Computed values

| Formula | Symmetry | Functional | Result |
|---|---|---|---|
| PbAt2 | R-3m | r2SCAN+SOC | spin-splitting energy ΔE (VB) 0.00 meV; coefficient α of the SOC-induced valence-band spin splitting 0.00 eV Å; conduction-band spin splitting 0.00 meV; linear spin-splitting coefficient of the conduction band 0.00 eV Å |
| Pb3La5C | P63/mcm | r²SCAN | electric field gradient (EFG) Vzz at lead nuclei 37.6 ×10²¹ V/m²; EFG asymmetry (Pb) 0.45; electric field gradient (EFG) Vzz at carbon nuclei -0.81 ×10²¹ V/m²; EFG asymmetry (C) 0.00 |